phonons at Γ and the response to a field (r2SCAN) run on chalcopyrite AlCuSe2 finished: relative permittivity εr (static, AMSET input) = 8.9, effective energy of the polar optical phonons = 40 meV
phonons at Γ and the response to a field (r2SCAN+rVV10) run on WSe2 in R3m finished: relative permittivity εr (static, AMSET input) = 11.8, effective energy of the polar optical phonons = 33 meV
phonons at Γ and the response to a field (r2SCAN+rVV10) run on In2TeSe4 in I4/m finished: relative permittivity εr (static, AMSET input) = 18.4, effective energy of the polar optical phonons = 23 meV
phonons at Γ and the response to a field (r2SCAN) run on ZnMg2LaP3 in P6_3/mmc finished: relative permittivity εr (static, AMSET input) = 18.2, effective energy of the polar optical phonons = 29 meV